Simulation summary

EtSH adsorbed on α-cristobalite SiO2(101) with 2.4 OSiMe3 and 2.4 OH per nm², associative (non-dissociative) adsorption at 0.61 nm⁻² / r2SCAN+rVV10 (remark: one of several forms of this termination) / surface deformation energy 0.13 eV / adsorbate distortion energy 0.00 eV / adsorbate-slab interaction energy, excluding deformation energies -0.66 eV / non-local van der Waals contribution to the adsorption energy -0.31 eV